HSE gives iron in an interstitial position (Feᵢ) in InP a d_min(Fe–P), q = +2 of 2.48 Å and a d_min(Fe–P), q = +1 of 2.45 Å.
r2SCAN on r2SCAN+rVV10 geometries gives an O atom (in C5MoO5; bonded to C, and to Mo of the surface; O-C 1.18 Å, O-surface Mo 2.46 Å) of reacted Mo(CO)6 (split into C5MoO5 (on Mo and O) and CO (on Mo)) on half-monolayer (2×1) phase of O in triply coordinated sites on Mo(110) (coverage 0.89 per nm²) (remark: other products may be lower) a ground-state QTAIM charge of O of -1.16 e, an O Bader charge (core-hole state, incl. hole charge) of -0.76 e and a core-hole-induced increase in the adsorbate's Bader electron count (overestimates CT) of 0.83.
RPBE//rev-vdW-DF2 gives AlHF₂* → AlF₂* + H* on Ir(111) (remark: this method puts whole depositions too far uphill; a bond is so stretched that an adsorbate may be little more than its pieces) a ΔE_rxn (species adsorbed separately) of 0.13 eV.
B2GP-PLYP-D3(BJ)//ωB97X-D3(BJ) gives the gas-phase dissociative electron attachment e⁻ + FSO3H → SO2F⁻ + OH (parent molecule: fluorosulfonic acid) (remark: not checked against measurements) a thermochemical threshold Eth(0 K) of -0.04 eV.
scalar-relativistic r2SCAN predicts that a neutral Xe atom interacting with a neutral Tl atom in vacuum (lowest electronic state found, relative to the separate atoms) (remark: not checked against measurements) has a potential energy of interaction with the atoms 0.9 Å apart of 599.7 eV, a potential energy of interaction with the atoms 1 Å apart of 382.6 eV and a potential energy of interaction with the atoms 1.1 Å apart of 247.5 eV.
scalar-relativistic r2SCAN gives an isolated Ni⁰–Ni⁰ atom pair (lowest electronic state found, spin-unrestricted) a ⟨S**2⟩ at r = 1.2 Å of 2.02, a ⟨S**2⟩ at r = 1.3 Å of 2.02, a ⟨S**2⟩ at r = 1.4 Å of 2.02, a ⟨S**2⟩ at r = 1.5 Å of 2.02, a ⟨S**2⟩ at r = 1.6 Å of 2.02 and a ⟨S**2⟩ at r = 1.8 Å of 2.04.
HSE06 on r2SCAN geometries predicts that a Zn atom (neighbours O at 1.93, 1.98 and 2.02 Å; H at 1.66 Å; nearest metal Ga at 2.89 Å; 1.66 Å from the defect) at interstitial H (charge -1; as H on metal; nearest metals Zn at 1.7 Å, Zn at 1.7 Å, Ga at 2.2 Å, In at 2.8 Å and In at 3.0 Å) in amorphous form of InGaZnO₄ (remark: such values missed their lab check; a learned potential made the glass; usually not the lowest form at this charge) has a nuclear quadrupole coupling constant C_Q of ⁶⁷Zn of 15.9 MHz and a ηQ of 0.55.
DD-RSH-CAM gives substitutional carbon on the oxygen site (C_O) in tetragonal PbTiO₃ (on the 2c site with 2 Ti neighbours at a mean 1.97 Å) a d_min(C–O), q = +4 of 1.26 Å, a C off-site displacement, q = +4 of 0.83 Å, a d_min(C–Ti), q = -2 of 1.98 Å and a C off-site displacement, q = -2 of 0.16 Å.
HSE predicts that P on Ti's site in rutile TiO2 (P42/mnm) (with the pure elements as reservoirs) (remark: a hybrid suits this metal reservoir poorly; not checked against measurements) has a formation energy with the Fermi level at midgap of 3.87 eV, a q minimizing the formation energy E_f(q) at EF = Eg/2 above the VBM of 1 e, a formation energy at the VBM for charge state +1 of 2.16 eV and a formation energy at the VBM for charge state 0 of 5.14 eV.
harmonic transition-state theory on rev-vdW-DF2 gives the reaction CO2* → CO* + O* on Ru(0001) precovered with 5.9 O per nm² (1.02 nm² cell) (remark: this method missed its lab check on clean surfaces' barriers; the barrier may be too high, as the path starts above the reactants' lowest state) a log₁₀ of the forward rate constant kf (s⁻¹) at 200 °C of 3.5, a log₁₀ of the forward rate constant kf (s⁻¹) at 300 °C of 4.9, a log₁₀ of the forward rate constant kf (s⁻¹) at 400 °C of 5.8, a common logarithm of the rate constant of the back reaction in s⁻¹ per site, at 300 °C and unit coverages of -1.0 and a log10 of the reactive sticking probability at 300 °C, assuming no blocking by the layer of -7.1.
r2SCAN-D4//ωB97X-D3(BJ) gives the gas-phase dissociative electron attachment e⁻ + CH2FCH=CH2 → allyl + F⁻ (parent molecule: 3-fluoropropene, allyl: allyl radical) (remark: not checked against measurements) a thermochemical threshold Eth(0 K) of 0.63 eV.
PBE0-D3(BJ)//ωB97X-D3(BJ) gives the gas-phase dissociative electron attachment e⁻ + GeMeBr2 → GeBr2 + CH3⁻ (remark: not checked against measurements) a thermochemical threshold Eth(0 K) of 1.43 eV.